DFT results

SrYScTe$_{4}$ in Pnma, No. 62 by HSE06 => computed E$_{gap}$ 1.29 eV